Relaxed structures from a DFT study of interstitial F at the Al core of the 30° Shockley partial in AlP (F-43m)

They can include metastable forms and reference structures, such as a clean host or a free molecule. Learned potentials proposed many of the starting structures, and made any amorphous part.

The defect in the perfect supercell (Al288FP288, charge +3), relaxed in r2SCAN:
577
Lattice="20.1282 -18.9771 0 20.1282 18.9771 0 0 0 15.4947" pbc="T T T"
P 20.099 -16.624 0.018
Al 22.354 -15.829 0.012
P 22.355 -13.455 0.006
Al 24.594 -12.66 0.003
P 24.597 -10.286 0.001
Al 20.125 -9.491 0
Al 26.834 -9.494 -0.001
P 13.417 -7.111 -0.002
P 20.126 -7.12 0
Al 8.947 -6.326 0.001
Al 15.654 -6.325 -0.001
Al 22.361 -6.33 -0.001
P 8.949 -3.953 0.004
P 15.655 -3.954 0.001
P 35.79 -3.923 0.014
Al 4.488 -3.17 0.008
Al 11.185 -3.161 0.001
Al 17.891 -3.165 -0.001
P 11.186 -0.789 0.001
P 17.89 -0.793 0
Al 13.422 0.001 0.001
P 6.713 2.373 0.002
P 13.419 2.373 0.001
Al 8.949 3.165 0.001
Al 15.655 3.162 -0.001
P 8.947 5.538 0.001
P 15.654 5.534 -0.001
Al 11.184 6.329 0
P 11.185 8.703 -0.001
P 17.893 8.694 -0.002
P 24.602 8.693 0
Al 13.422 9.494 0
Al 26.837 9.486 -0.001
P 13.426 11.871 0.003
P 26.84 11.859 0.004
Al 22.375 12.636 0.007
Al 15.663 12.662 0.009
P 22.381 15.011 0.006
Al 0.051 -0.003 0.21
Al 17.909 15.764 0.207
P 38.246 -0.953 1.152
Al 19.017 -15.798 1.947
P 19.002 -13.434 1.94
P 25.722 -13.439 1.939
Al 21.244 -12.651 1.94
Al 14.52 -12.631 1.918
P 14.53 -10.265 1.929
P 21.243 -10.281 1.938
P 27.956 -10.278 1.937
Al 10.06 -9.485 1.933
Al 16.77 -9.485 1.934
Al 23.48 -9.492 1.937
P 10.063 -7.113 1.938
P 16.771 -7.115 1.937
P 23.48 -7.12 1.936
P 30.19 -7.116 1.935
Al 12.299 -6.321 1.936
Al 19.008 -6.327 1.936
Al 25.715 -6.33 1.934
Al 32.425 -6.328 1.937
P 5.603 -3.959 1.945
P 12.301 -3.95 1.939
P 19.008 -3.956 1.937
P 25.715 -3.957 1.933
P 32.417 -3.951 1.937
Al 7.838 -3.164 1.942
Al 14.538 -3.162 1.938
Al 21.243 -3.167 1.935
Al 27.948 -3.166 1.93
Al 34.651 -3.178 1.943
P 7.839 -0.79 1.939
P 14.537 -0.791 1.938
P 21.241 -0.795 1.934
P 27.938 -0.793 1.924
P 34.5 -0.793 1.936
Al 10.073 0.001 1.938
Al 16.773 -0.001 1.936
Al 23.476 -0.005 1.931
Al 30.166 0.005 1.915
P 3.371 2.369 1.941
P 10.066 2.374 1.938
P 16.772 2.37 1.936
P 23.478 2.367 1.932
P 30.175 2.376 1.923
P 36.847 2.527 1.937
Al 5.604 3.168 1.94
Al 12.302 3.163 1.937
Al 19.008 3.159 1.935
Al 25.711 3.16 1.928
Al 32.4 3.181 1.918
P 12.3 5.535 1.937
P 19.009 5.53 1.935
P 25.715 5.533 1.933
P 32.417 5.547 1.925
Al 7.83 6.327 1.937
Al 14.536 6.321 1.936
Al 21.247 6.314 1.934
Al 27.949 6.326 1.929
P 14.535 8.693 1.936
P 21.249 8.685 1.935
P 27.953 8.698 1.936
Al 10.064 9.488 1.936
Al 16.772 9.472 1.937
Al 23.485 9.476 1.939
P 16.781 11.844 1.938
P 23.491 11.85 1.944
Al 25.726 12.645 1.943
P 1.305 -0.835 2.005
Al 3.488 0 1.965
Al 36.547 0.25 1.999
Al 19.052 12.523 1.963
P 19.11 14.86 2.004
Al 21.315 15.763 1.975
P 38.208 -0.927 3.541
P 20.14 -16.618 3.867
Al 22.383 -15.816 3.875
P 15.632 -13.381 3.874
P 22.365 -13.446 3.874
Al 24.602 -12.653 3.875
Al 17.886 -12.637 3.876
P 11.176 -10.271 3.87
P 17.888 -10.271 3.874
P 24.599 -10.282 3.874
Al 13.411 -9.478 3.868
Al 20.126 -9.487 3.874
Al 26.835 -9.492 3.873
P 13.415 -7.109 3.874
P 20.126 -7.117 3.874
P 26.834 -7.119 3.872
Al 8.948 -6.325 3.877
Al 15.653 -6.324 3.874
Al 22.362 -6.329 3.873
Al 29.069 -6.33 3.872
P 8.95 -3.952 3.881
P 15.654 -3.953 3.876
P 22.361 -3.957 3.872
P 29.062 -3.957 3.87
P 35.797 -3.964 3.864
Al 4.51 -3.176 3.895
Al 11.186 -3.161 3.878
Al 17.89 -3.164 3.874
Al 24.596 -3.167 3.87
Al 31.293 -3.167 3.872
P 4.54 -0.802 3.914
P 11.187 -0.788 3.878
P 17.889 -0.793 3.874
P 24.591 -0.794 3.868
P 31.243 -0.793 3.871
Al 0.148 -0.003 3.872
Al 6.758 0.001 3.895
Al 13.422 0 3.876
Al 20.124 -0.004 3.872
Al 26.823 -0.001 3.864
Al 33.441 0.028 3.879
P 6.719 2.374 3.879
P 13.418 2.372 3.875
P 20.125 2.368 3.872
P 26.826 2.372 3.867
P 33.512 2.395 3.862
Al 8.953 3.166 3.877
Al 15.655 3.16 3.874
Al 22.36 3.156 3.87
Al 29.057 3.168 3.863
Al 35.719 3.25 3.88
P 8.948 5.538 3.875
P 15.653 5.531 3.874
P 22.363 5.528 3.873
P 29.065 5.539 3.867
Al 11.184 6.326 3.874
Al 17.891 6.316 3.874
Al 24.598 6.32 3.872
Al 31.298 6.336 3.865
P 11.183 8.699 3.873
P 17.893 8.686 3.875
P 24.601 8.692 3.877
Al 20.142 9.44 3.891
Al 13.419 9.485 3.873
Al 26.837 9.486 3.875
P 20.16 11.799 3.912
P 13.42 11.859 3.871
P 26.84 11.858 3.881
Al 15.66 12.631 3.871
Al 22.387 12.618 3.894
P 22.41 14.99 3.913
Al 17.941 15.671 3.872
P 34.663 -0.798 5.736
Al 36.873 0.017 5.651
P 36.906 2.373 5.737
Al 19.023 -15.814 5.798
P 19.008 -13.447 5.803
P 25.72 -13.443 5.812
Al 21.247 -12.654 5.81
Al 14.514 -12.617 5.812
P 14.527 -10.255 5.811
P 21.244 -10.283 5.81
P 27.956 -10.279 5.811
Al 10.059 -9.484 5.81
Al 16.77 -9.482 5.811
Al 23.48 -9.493 5.811
P 10.062 -7.112 5.815
P 16.772 -7.113 5.812
P 23.48 -7.121 5.81
P 30.192 -7.116 5.807
Al 12.299 -6.321 5.812
Al 19.008 -6.326 5.811
Al 25.715 -6.331 5.809
Al 32.429 -6.329 5.807
P 5.61 -3.962 5.835
P 19.008 -3.955 5.811
P 25.712 -3.958 5.808
P 32.429 -3.954 5.8
P 12.3 -3.95 5.816
Al 7.843 -3.165 5.824
Al 14.537 -3.162 5.814
Al 21.243 -3.166 5.809
Al 27.945 -3.167 5.807
Al 34.667 -3.179 5.795
P 1.159 -0.811 5.835
P 7.853 -0.792 5.834
P 14.536 -0.791 5.814
P 21.241 -0.794 5.809
P 27.927 -0.794 5.807
Al 3.394 -0.004 5.826
Al 10.082 0.002 5.822
Al 16.772 -0.002 5.812
Al 23.475 -0.004 5.807
Al 30.149 0.007 5.809
P 3.362 2.368 5.814
P 10.068 2.375 5.815
P 16.771 2.37 5.812
P 23.476 2.369 5.809
P 30.171 2.378 5.801
Al 5.599 3.162 5.814
Al 12.304 3.164 5.813
Al 19.007 3.157 5.81
Al 25.71 3.161 5.806
Al 32.397 3.183 5.802
P 12.301 5.537 5.812
P 19.008 5.528 5.812
P 25.714 5.534 5.81
P 32.414 5.55 5.803
Al 7.828 6.325 5.812
Al 14.538 6.324 5.811
Al 21.248 6.306 5.817
Al 27.948 6.327 5.806
P 14.538 8.697 5.81
P 21.256 8.672 5.83
P 27.952 8.7 5.812
Al 10.064 9.487 5.81
Al 16.776 9.479 5.811
Al 23.488 9.473 5.821
P 23.497 11.844 5.833
P 16.779 11.853 5.811
Al 19.025 12.612 5.824
Al 25.73 12.642 5.824
P 19.041 14.988 5.835
Al 21.276 15.79 5.829
P 38.034 -0.803 7.549
P 20.128 -16.608 7.738
Al 22.369 -15.816 7.748
P 15.651 -13.442 7.72
P 22.363 -13.445 7.747
Al 17.889 -12.652 7.741
Al 24.6 -12.654 7.748
P 11.177 -10.272 7.746
P 17.889 -10.283 7.744
P 24.6 -10.282 7.748
Al 13.411 -9.475 7.748
Al 20.125 -9.492 7.747
Al 26.836 -9.491 7.747
P 20.126 -7.121 7.747
P 26.837 -7.118 7.746
Al 15.654 -6.324 7.749
Al 22.361 -6.331 7.747
Al 29.073 -6.328 7.744
P 15.655 -3.953 7.75
P 22.361 -3.958 7.747
P 29.073 -3.954 7.74
P 35.784 -3.956 7.735
Al 17.891 -3.164 7.748
Al 24.595 -3.168 7.746
Al 31.308 -3.165 7.737
P 17.89 -0.793 7.748
P 24.589 -0.796 7.745
P 31.307 -0.791 7.717
Al 0.016 0.001 7.739
Al 20.124 -0.003 7.746
Al 26.82 -0.002 7.745
Al 33.539 0.005 7.698
P 20.125 2.369 7.748
P 26.827 2.371 7.742
P 33.541 2.374 7.714
Al 15.655 3.163 7.749
Al 22.36 3.157 7.748
Al 29.058 3.168 7.74
Al 35.774 3.165 7.701
P 8.946 5.536 7.749
P 15.655 5.535 7.749
P 29.065 5.539 7.743
Al 11.182 6.325 7.748
Al 17.891 6.323 7.748
Al 24.598 6.321 7.75
Al 31.298 6.335 7.742
P 11.182 8.699 7.747
Al 13.419 9.487 7.746
P 13.419 11.861 7.744
Al 15.657 12.644 7.745
Al 17.893 15.796 7.738
P 13.416 -7.107 7.75
Al 8.947 -6.325 7.755
P 8.95 -3.953 7.763
Al 4.483 -3.169 7.765
Al 11.186 -3.161 7.755
P 4.486 -0.796 7.769
P 11.187 -0.788 7.761
Al 6.72 -0.001 7.761
Al 13.423 0.001 7.754
P 6.711 2.372 7.754
P 13.419 2.374 7.751
Al 8.947 3.163 7.751
P 22.363 5.528 7.756
P 17.892 8.695 7.751
P 24.602 8.693 7.76
Al 20.131 9.475 7.758
Al 26.837 9.486 7.753
P 20.136 11.848 7.767
P 26.84 11.859 7.762
Al 22.372 12.64 7.763
P 22.375 15.015 7.774
Al 36.877 0.016 9.476
P 34.654 -0.789 9.625
P 36.893 2.379 9.628
Al 19.006 -15.814 9.67
P 19.007 -13.445 9.678
P 25.717 -13.444 9.686
Al 14.532 -12.651 9.663
Al 21.244 -12.655 9.684
P 14.534 -10.28 9.675
P 21.244 -10.284 9.684
P 27.955 -10.28 9.684
Al 10.061 -9.485 9.683
Al 16.771 -9.492 9.682
Al 23.48 -9.493 9.684
P 10.066 -7.114 9.689
P 16.772 -7.121 9.685
P 23.482 -7.12 9.684
P 30.193 -7.116 9.681
Al 12.3 -6.32 9.687
Al 19.008 -6.33 9.685
Al 25.718 -6.33 9.682
Al 32.429 -6.327 9.681
P 5.587 -3.952 9.707
P 19.008 -3.959 9.685
P 25.72 -3.956 9.681
P 32.428 -3.953 9.674
P 12.303 -3.949 9.69
Al 7.826 -3.163 9.697
Al 14.54 -3.162 9.687
Al 21.242 -3.168 9.683
Al 27.955 -3.166 9.678
Al 34.662 -3.163 9.667
P 1.111 -0.791 9.696
P 7.821 -0.789 9.705
P 14.541 -0.79 9.688
P 21.24 -0.796 9.683
P 27.954 -0.792 9.672
Al 3.351 -0.004 9.695
Al 10.061 0.001 9.695
Al 16.775 0.001 9.685
Al 23.473 -0.007 9.682
Al 30.189 0.001 9.66
P 3.35 2.369 9.688
P 10.062 2.374 9.69
P 16.773 2.373 9.686
P 23.478 2.365 9.683
P 30.188 2.373 9.667
Al 5.588 3.16 9.688
Al 12.3 3.163 9.687
Al 19.008 3.163 9.684
Al 25.71 3.16 9.68
Al 32.421 3.166 9.658
P 12.299 5.536 9.686
P 19.008 5.536 9.687
P 25.716 5.531 9.684
P 32.425 5.536 9.669
Al 7.825 6.324 9.686
Al 14.537 6.326 9.685
Al 21.243 6.327 9.69
Al 27.949 6.326 9.681
P 14.537 8.7 9.684
P 21.243 8.703 9.701
P 27.955 8.698 9.686
Al 10.063 9.487 9.683
Al 16.773 9.489 9.685
Al 23.481 9.488 9.694
P 16.773 11.864 9.685
P 23.48 11.863 9.706
Al 19.01 12.652 9.693
Al 25.718 12.65 9.697
P 19.006 15.027 9.694
Al 21.245 15.812 9.701
P 38.004 -0.783 11.368
P 20.119 -16.608 11.614
Al 22.358 -15.818 11.624
P 15.651 -13.438 11.599
P 22.359 -13.447 11.623
Al 17.891 -12.657 11.618
Al 24.597 -12.656 11.623
P 11.18 -10.277 11.616
P 17.89 -10.286 11.62
P 24.599 -10.283 11.622
Al 13.416 -9.485 11.611
Al 20.126 -9.494 11.621
Al 26.835 -9.492 11.621
P 13.418 -7.115 11.62
P 20.126 -7.122 11.621
P 26.838 -7.118 11.62
Al 8.947 -6.325 11.625
Al 15.655 -6.327 11.621
Al 22.362 -6.331 11.62
Al 29.074 -6.328 11.619
P 8.95 -3.953 11.628
P 15.656 -3.956 11.623
P 22.363 -3.959 11.62
P 29.076 -3.954 11.616
P 35.781 -3.948 11.61
Al 4.459 -3.162 11.64
Al 11.185 -3.16 11.625
Al 17.891 -3.165 11.621
Al 24.598 -3.169 11.617
Al 31.313 -3.166 11.614
P 11.188 -0.788 11.624
P 17.89 -0.794 11.622
P 24.596 -0.796 11.615
P 31.304 -0.792 11.596
Al 6.688 -0.003 11.638
Al 13.423 0.002 11.623
Al 20.124 -0.003 11.62
Al 26.83 -0.004 11.607
Al 33.532 0.005 11.571
Al 40.229 0 11.627
P 6.7 2.37 11.628
P 13.42 2.375 11.623
P 20.125 2.369 11.62
P 26.832 2.369 11.612
P 33.541 2.375 11.593
Al 8.94 3.161 11.625
Al 15.656 3.166 11.621
Al 22.36 3.157 11.618
Al 29.066 3.163 11.604
Al 35.773 3.174 11.576
P 8.942 5.534 11.623
P 15.656 5.539 11.622
P 22.364 5.529 11.62
P 29.07 5.535 11.612
Al 11.18 6.325 11.622
Al 17.892 6.331 11.622
Al 24.598 6.322 11.619
Al 31.304 6.329 11.606
P 11.182 8.699 11.621
P 17.89 8.706 11.625
P 24.602 8.694 11.624
Al 13.419 9.489 11.621
Al 20.122 9.508 11.634
Al 26.837 9.486 11.622
P 13.419 11.863 11.619
P 26.841 11.859 11.628
Al 15.654 12.654 11.621
Al 22.357 12.661 11.639
Al 17.88 15.835 11.624
P 4.437 -0.788 11.652
P 20.113 11.893 11.65
P 22.343 15.038 11.654
Al 36.841 0.038 13.228
Al 19.003 -15.829 13.549
Al 14.526 -12.638 13.531
P 14.532 -10.271 13.548
Al 34.673 -3.157 13.545
P 27.944 -0.794 13.544
P 34.653 -0.782 13.519
Al 30.174 0.001 13.529
P 30.181 2.373 13.54
P 36.887 2.375 13.522
Al 25.713 3.159 13.549
Al 32.41 3.173 13.524
P 32.421 5.542 13.542
Al 27.951 6.325 13.55
P 19.006 -13.457 13.559
P 25.713 -13.448 13.561
Al 21.242 -12.659 13.56
P 21.243 -10.287 13.559
P 27.955 -10.281 13.558
Al 10.062 -9.487 13.553
Al 16.771 -9.489 13.555
Al 23.479 -9.495 13.558
P 10.065 -7.115 13.559
P 16.772 -7.118 13.558
P 23.48 -7.122 13.557
P 30.195 -7.115 13.557
Al 12.301 -6.323 13.556
Al 19.008 -6.329 13.557
Al 25.716 -6.331 13.556
Al 32.432 -6.325 13.557
P 5.596 -3.956 13.563
P 12.302 -3.952 13.56
P 19.009 -3.957 13.558
P 25.717 -3.958 13.554
P 32.438 -3.95 13.555
Al 7.832 -3.165 13.562
Al 14.539 -3.163 13.559
Al 21.244 -3.167 13.556
Al 27.952 -3.167 13.55
P 1.018 -0.776 13.642
P 7.837 -0.791 13.556
P 14.538 -0.791 13.559
P 21.243 -0.795 13.555
Al 3.297 -0.008 13.592
Al 10.071 0.002 13.558
Al 16.773 -0.001 13.558
Al 23.477 -0.005 13.551
P 3.336 2.364 13.567
P 10.065 2.375 13.559
P 16.772 2.371 13.557
P 23.479 2.367 13.553
Al 5.58 3.155 13.565
Al 12.302 3.166 13.559
Al 19.008 3.161 13.556
P 12.302 5.539 13.558
P 19.009 5.533 13.556
P 25.717 5.532 13.554
Al 7.823 6.322 13.56
Al 14.539 6.331 13.558
Al 21.246 6.318 13.554
P 14.54 8.705 13.559
P 21.25 8.689 13.552
P 27.955 8.697 13.557
Al 10.063 9.488 13.557
Al 16.776 9.498 13.562
Al 23.485 9.483 13.559
P 16.773 11.878 13.564
P 23.487 11.857 13.562
Al 25.723 12.648 13.562
Al 18.995 12.706 13.59
P 18.962 15.111 13.64
Al 21.224 15.829 13.598
F 37.92 -0.723 14.316
Al 33.496 0.027 15.435
Al 35.738 3.199 15.436
P 15.643 -13.419 15.471
Al 17.888 -12.649 15.488
P 11.178 -10.275 15.49
P 17.888 -10.28 15.493
Al 13.413 -9.481 15.486
P 26.835 -7.12 15.493
Al 29.071 -6.329 15.492
P 22.362 -3.958 15.493
P 29.071 -3.955 15.489
Al 24.596 -3.168 15.49
Al 31.305 -3.165 15.485
P 4.499 -0.797 15.484
P 24.593 -0.795 15.488
P 31.282 -0.791 15.468
Al 6.729 -0.001 15.49
Al 20.125 -0.003 15.492
Al 26.825 -0.002 15.481
P 20.125 2.369 15.492
P 26.83 2.37 15.486
P 33.519 2.389 15.471
Al 22.361 3.157 15.49
Al 29.062 3.165 15.478
P 22.364 5.529 15.491
P 29.068 5.537 15.486
Al 17.891 6.321 15.493
Al 24.599 6.321 15.491
Al 31.301 6.332 15.48
Al 20.134 9.468 15.486
P 20.142 11.836 15.482
